polar o-phase (Pca21) ZrO2 (010) film with 6 layers of metal ions and vacuum on both sides, polar axis ∥ c, biaxial strain ε = -3%, uncapped by r2SCAN+rVV10 (remark: not checked against measurements) => mean nearest-neighbor cation–anion distance in cation layer 1 from the face with higher E_vac 2.051 Å, mean nearest-neighbor cation–anion distance in cation layer 2 from the face with higher E_vac 2.096 Å, mean nearest-neighbor cation–anion distance in cation layer 3 from the face with higher E_vac 2.141 Å, mean nearest-neighbor cation–anion distance in cation layer 4 from the face with higher E_vac 2.133 Å, mean nearest-neighbor cation–anion distance in cation layer 5 from the face with higher E_vac 2.101 Å, mean nearest-neighbor cation–anion distance in cation layer 6 from the face with higher E_vac 2.064 Å
t-HfO2 (001) slab in vacuum (P42/nmc, 6 cation layers), Miller indices refer to a 3.6 × 3.6 × 5.2 Å cell, 2×1 supercell, clean surfaces by r2SCAN+rVV10 (remark: not checked against measurements; it may have no barrier to the lower form; only metastable) => mean bond length in cation plane 1 from each surface, averaged over both sides 2.034 Å, mean bond length in cation plane 2 from each surface, averaged over both sides 2.096 Å, mean bond length in cation plane 3 from each surface, averaged over both sides 2.122 Å
a free-standing (010) film of 6 cation layers cut from polar orthorhombic (Pca21) Hf0.5Zr0.5O2, polar axis c, Hf and Zr in alternate planes, 2×1 cell, bare by r2SCAN+rVV10 (remark: not checked against measurements) => mean bond length in cation plane 1 from each surface, averaged over both sides 2.062 Å, mean bond length in cation plane 2 from each surface, averaged over both sides 2.133 Å, mean bond length in cation plane 3 from each surface, averaged over both sides 2.138 Å